Computed values

[PET-OMat-S (machine-learned potential)] Pd3Nb4P8 in P-4m2, #115: cell volume per atom = 15.5 Å³/atom
[LDA] TiIn2MnO6 in P-6m2, #187, -2% uniaxial strain parallel to [11-20]: cell volume per atom = 11.3 Å³/atom